Simulation summary

Calculations on the SrMgSeTe (11$\bar{2}$0) surface in R3m, No. 160 (6.5 Å film) with DFT-HSE06 yield a calculated lowest direct band-gap energy E$_{dir}$ of 2.530 eV.